First-principles data

Crystal & Symmetry & Case & Theory & Remark & Result \\
\hline
dissociation of adsorbed (CH3)3CNH2 into CH3C(CH2)(CH3)NH2* and H* on Ru(0001) bearing 1.3 1,5-cyclooctadiene per nm² & - & 1.59 nm² cell, cod: 1,5-cyclooctadiene & harmonic transition-state theory on optB88-vdW//rev-vdW-DF2 & the same calculation in rev-vdW-DF2 missed its lab check on clean surfaces' barriers; any barrier to entering the layer is left out; may be too fast, as any rise to the separated fragments isn't counted & log10 of the reaction probability per collision from the gas (300 °C, if the layer doesn't block it) -0.3 \\
the reaction Ir(C2H4)2Cp(g) + 15/7 AlH(CH3)2(g) → IrAl(s) + 8/7 AlCp(g) + 2 C2H4(g) + 25/7 CH4(g) & - & - & ωB97M-V with measured sublimation enthalpies and rev-vdW-DF2's formation energy of the solid & this method missed its lab check & reaction enthalpy at 298 K -3.59 eV \\
Ta2C & P-3m1 & Sc migration by the vacancy mechanism, on Ta's site, paired with a vacancy of Ta & optB86b-vdW on r2SCAN geometries & not checked against measurements & solute-vacancy binding energy (positive if they attract) 0.51 eV \\
the aqueous cleavage of the Ge-Ge bond of Ge(GeH3)2F-GeH3 (a cluster model of germanium) by OH⁻ & - & 3 further explicit waters, etchant at 1 mol/L, associative path & r2SCAN-D4/SMD//B3LYP-D4 & this method missed its lab check; ωB97M-V's barriers for Ge and SiGe are far above those from measured etch rates & Gibbs energy barrier at 25 °C (largest rise from the reactants or any minimum reached first) 76.1 kJ/mol; log10 of the Eyring rate per bond in s⁻¹ (25 °C, 1 mol/L of etchant) -0.5 \\
atomic S adsorbate on the Mo(111) slab & - & S at 1.9 at./nm², strongest binding site & rev-vdW-DF2 & - & height of S above the clean surface's top atoms 0.97 Å; distance from S to the nearest Mo 2.47 Å; Bader charge of S -0.89 e \\
Ir(100) surface reaction Ir(cyclo[CH2CH2CHCHCH2CHCHCH])(MeCp)* → Ir(MeCp)* + cyclo[CH2CH2CHCHCH2CHCHCH]* & - & - & harmonic transition-state theory on optB88-vdW//rev-vdW-DF2 & the same calculation in rev-vdW-DF2 missed its lab check on barriers; close to its periodic image, so may depend on the cell's size; DFT didn't follow the whole path & log10 of the backward rate constant in s⁻¹ (300 °C, per site at unit coverages) -5.5 \\
beta-Ga2O3 & C2/m & Ge-on-Ga substitution neighboring a Zn-on-Ga substitution (Ge_Ga–Zn_Ga), charge +1, spin 1/2, on the Ga site with 4 O at a mean 1.84 Å and the Ga site with 4 O at a mean 1.84 Å, about C1 symmetry, nucleus: O with 3 Ga at 1.87 to 2.02 Å, 2.41 Å from the atom with the most spin & HSE06 hybrid DFT & - & principal ¹⁷O hyperfine value (smallest in size) -12.6 MHz; principal ¹⁷O hyperfine value (middle in size) -12.7 MHz; principal ¹⁷O hyperfine value (largest in size) -127 MHz; core-polarization part of the isotropic ¹⁷O hyperfine coupling 32.7 MHz \\
Sb_Ti-doped TiO2 anatase (I41/amd) at 1.56% Ti-site occupancy (4.6×10^20 cm^-3) & - & neutral dopants in a periodic supercell, undoped r2SCAN lattice parameters, without SOC & LAK on r2SCAN geometries & not checked against measurements & number of free electrons per dopant 1 \\
a-GaZnO (Ga:Zn = 5:1) & - & Ga atom (bonded to 6 O; to 5 O without the defect; 2.80 Å from the defect) at interstitial H (charge -1; as a hydroxyl; nearest metals Zn at 2.5 Å, Ga at 2.5 Å, Ga at 2.6 Å, Ga at 2.6 Å and Ga at 2.8 Å) & r2SCAN meta-GGA & such values missed their lab check; a learned potential made the glass; metals trap two of the electrons & quadrupole coupling C_Q of ⁷¹Ga 11.8 MHz; field-gradient asymmetry η 0.84 \\
elementary step *NH → *H + *N on the Al-terminated (100) surface of NiAl & - & - & rev-vdW-DF2 & not checked against measurements & reaction energy (each species adsorbed separately) -0.27 eV \\
gas-phase oxidative addition Ir(C2H4)Cp + CH4 → IrH(C2H4)(CH3)Cp & - & - & transition-state theory with Eckart tunneling on CCSD(T)//ωB97X-D3(BJ) & the same calculation in ωB97M-V missed its lab check on rates; overstated, as the saddle lies below the reactants; may be far slower at low pressure; its basis overbinds saddles with such heavy atoms, so the barrier is probably too low & log10 of the rate constant in cm³ molecule⁻¹ s⁻¹ (100 °C, high-pressure limit) -9.4; log10 of the rate constant in cm³ molecule⁻¹ s⁻¹ (200 °C, high-pressure limit) -10.0; log10 of the rate constant in cm³ molecule⁻¹ s⁻¹ (300 °C, high-pressure limit) -10.4; log10 of the rate constant in cm³ molecule⁻¹ s⁻¹ (400 °C, high-pressure limit) -10.7 \\
Ge & - & substitutional Ga impurity neighboring a substitutional N impurity (Ga_Ge–N_Ge), at the measured lattice, charge 0, C3v symmetry, atom: the defect's N, with 3 Ge and 1 Ga as neighbours & r2SCAN meta-GGA & - & on-site force constant (stiffest axis, with all other atoms held) 8.28 eV/Å²; on-site force constant (middle axis, with all other atoms held) 8.24 eV/Å²; on-site force constant (softest axis, with all other atoms held) 7.57 eV/Å² \\
slab model of the tetragonal ZrO2 (101) surface (P42/nmc, free-standing, 6 cation layers) & - & 1 silicon in place of zirconium per 91 Å² cell, outermost cation layer, clean surfaces, 1×2, Miller indices from a 3.6×3.6×5.2 Å cell & r2SCAN+rVV10 & not checked against measurements & mean effective coordination number of Si 3.9; mean bond length of Si 1.641 Å; mean Bader charge of Si 3.19 e; mean change in the bond vectors far from the dopants 0.01 Å \\
the product complex of the gas-phase protolysis Ru(dmpd)2 + N2H4 → Ru(NH2NH)(dmpd) + Hdmpd & - & singlet; Hdmpd: 2,4-dimethyl-1,3-pentadiene, dmpd: 2,4-dimethylpentadienyl & ωB97M-V//ωB97X-D3(BJ) & not checked against measurements & enthalpy at 298 K relative to the separated reactants 62.2 kJ/mol \\
h-BN & - & Al-on-B substitution (Al_B), at the measured lattice, charge -1, spin 1/2, about Cs symmetry, nucleus: B with 3 N at 1.49 to 1.50 Å, with the most spin & HSE06 hybrid DFT & this charge is never the stable one & quadrupole coupling eQVzz/h of ¹¹B 1.44 MHz; field-gradient asymmetry η 0.20; net spin on the atom (in its Voronoi cell) 0.329 electrons; net s spin on the atom (in its PAW sphere) 0.016 electrons; net p spin on the atom (in its PAW sphere) 0.139 electrons \\
gaseous ZrBr3 & - & name: zirconium tribromide & G0W0@ωB97X-D3(BJ)//ωB97X-D3(BJ) & not checked against measurements & binding energy of occupied level 7 (counted from the highest, with levels of like energy grouped) 37.9 eV; binding energy of occupied level 8 (counted from the highest, with levels of like energy grouped) 38.5 eV \\
lone In ad-atom on Au(111) & - & - & transition-state theory on r2SCAN+rVV10 & this method missed its lab check on barriers; the prefactor is assumed, and may be tenfold off & rate per path of exchange with a surface atom (25 °C) 3.1 s⁻¹; rate per path of exchange with a surface atom (100 °C) 650 s⁻¹; rate per path of exchange with a surface atom (250 °C) 280000 s⁻¹; rate per path of exchange with a surface atom (400 °C) 8.2e+06 s⁻¹ \\
single Nb adatom on clean RuO2(110) & - & surface reaction allowed & RPBE & the same calculation in r2SCAN+rVV10 missed its lab check; it reacts with the surface, and a lower structure may well be missing; the slab's magnetism may be an artefact & binding energy against the free atom (positive if bound) 9.04 eV \\
α-cristobalite SiO2(101) with 4.9 single silanols per nm² & - & band of the symmetric N-H stretch of NH2 bonded to Hf (one mode per cell) at the reacting site after the step O-HfBr3* + NH3 → O-HfBr2(NH2)* + HBr (earlier: HfBr4 binds at O-H and loses Br as HBr), 1.6 nm² cell & DFT (PBEsol) & not checked against measurements; another conformer than in r2SCAN+rVV10; the product may have lower forms; rough, from few k-points & infrared intensity (per cell, summed over both in-plane directions) 46 km/mol \\
gas-phase dissociative ionization e⁻ + CoCp(CO)(OH2) → Co(CO)(OH2) + Cp⁺ + 2 e⁻ & - & - & ωB97M-V//ωB97X-D3(BJ) & not checked against measurements; a ground state's spin is unsure & thermochemical threshold energy at 0 K 11.38 eV \\
interstitial Zr inside the layer in free-standing monolayer ZrNCl (β) & - & - & HSE06 hybrid DFT & the same atoms are lower as another defect; a charge is only barely stable; such values missed their lab check & transition level above valence band (+1/0) 1.92 eV; transition level below conduction band (+1/0) 0.97 eV; transition level relative to the vacuum level (+1/0) -5.51 eV \\
hexagonal Ti & P6_3/mmc & interstitial Li diffusion & optB86b-vdW on r2SCAN geometries & not checked against measurements; a lower path may be missing; activation energies built on it missed their lab check & migration barrier (along [001]) 0.19 eV; upper bound on the migration barrier (in all three dimensions) 0.35 eV \\
bixbyite In2O3 & Ia-3 & Li on In's site, C2-symmetric In site, charge +1, 1 unpaired electron, no free-carrier scattering, 1e20 defects/cm³ & HSE06 (partly with r2SCAN force constants) + T-matrix and Boltzmann transport & the same calculation in r2SCAN missed its lab check on dopants that give free carriers; the defect's scattering is probably a little low; leaves out scattering by the defect's spin or reorientation; rough, as an atom is too loosely held to be harmonic & reduction of the lattice thermal conductivity at 300 K 22 %; added thermal resistivity at 300 K 22 m K/kW \\
Si(100)-(2×1), with one H on each dimer atom, then modified (added HCl: 5.1 per nm²) & - & recoil ejection of Cl from the surface, kick along the outward normal to the Cl atom, which has 1 Cl-Si bond to the surface and is outermost, 1.18 nm² cell at 0 K, one trajectory after a recoil of 4.585 eV, the departing fragment being the kicked atoms with any ligands that hung on them, less any that have broken away & r2SCAN molecular dynamics & - & greatest force pulling the departing fragment back 2.72 eV/Å; rise of the departing fragment at the greatest force 1.91 Å \\
HfZrO4 & Pc & F on O's site, on the O site with 1 Hf + 2 Zr neighbours at a mean 2.11 Å, net spin 1 μB at charge 0 and 0 μB at charge -1 & HSE06 hybrid DFT & - & transition level above valence band (0/-1) 5.33 eV; transition level below conduction band (0/-1) 0.29 eV \\
polar orthorhombic (Pca21) ZrO2 with In on 6.25% of the cation sites and compensating vacancies on 1.56% of the O sites & - & clamped to the polar phase's (111) plane at 0% biaxial strain, in its own lowest orientation, one quasi-random Zr30In2O63 cell & r2SCAN+rVV10 & - & volume per cation site 34.07 Å³; mean in-plane stress (positive if tensile) 0.1 GPa \\
reaction 2 NiCp(NO)(g) + 15/2 Al(CH3)2Cl(g) → Ni2Al3(s) + 2 AlCp(g) + 5/2 AlCl3(g) + 2 CO(g) + 3 H2(g) + N2(g) + 13 CH3(g) & - & - & CCSD(T) with measured sublimation enthalpies and rev-vdW-DF2's formation energy of the solid & - & reaction enthalpy at 298 K 19.46 eV \\
wurtzite BeO & P63mc & Li on Be's site next to a vacancy of O, charge -1, atom: Li with 3 O at 1.83 to 1.85 Å, part of the defect & HSE06 ΔSCF on r2SCAN geometries & such values missed their lab check, which had only other elements & core-level Li 1s binding-energy shift (relative to Li on Be's site at charge -1) -0.03 eV \\
InGaZnO4 in a low-density amorphous state at 5.24 g/cm³ & - & Ga atom (bonded to 4 O; 3.50 Å from the defect) at an O vacancy with one H 3.9 Å away (charge -1; as H on metal; the missing O was bonded to 2 In and 1 Ga; the metals nearest to the vacant site are In at 1.6 Å, In at 2.0 Å, In at 2.9 Å, In at 3.5 Å and Ga at 3.5 Å) & r2SCAN meta-GGA & not checked against measurements; a learned potential made the glass; metals trap two of the electrons, and in HSE06 such forms are almost never as stable as charge +1; without the cell's charged background, about 0.2 eV higher per unit of positive charge; with the core hole its sign may differ & initial-state Ga 1s binding-energy shift (relative to its element's mean in the defect-free film) 0.12 eV; initial-state Ga 1s binding-energy shift (relative to the same atom without the defect) -0.23 eV \\
cubic PtAl2 & Fm-3m & vacancy-assisted vanadium migration, on the Al sublattice, in a pair with one Al vacancy & r2SCAN meta-GGA & not checked against measurements & solute-vacancy binding energy (positive if they attract) 0.04 eV \\
hydroxyl-terminated wurtzite ZnO(0001) with bridging OH at a surface density of 5.6 nm⁻² & - & Sn atom (in ClHOSn; bonded to O and Cl, and to 2 O of the surface) of the adsorbed product of the step O-SnCl3* + H2O → O-SnCl2(OH)* + HCl (earlier: SnCl4 binds at O-H and loses Cl as HCl), coverage 0.92 × 10¹⁴ cm⁻² & r2SCAN on r2SCAN+rVV10 geometries & the slab has an unscreened polarization field; the product may have lower forms & Bader charge of Sn (ground state) 2.26 e \\
hydroxylated monoclinic ZrO2(-111), with 4.5 bridging OH per nm² & - & O atom (bonded to C, and to Zr of the surface) of intact adsorbed acetone, coverage 0.75 per nm² & r2SCAN on r2SCAN+rVV10 geometries & a bond of the surface opens & Bader charge of O (ground state) -1.26 e; Bader charge of O (with the core hole, counting its charge) -0.74 e; adsorbate's gain of Bader electrons with the core hole (which overstates the charge transfer) 0.32 \\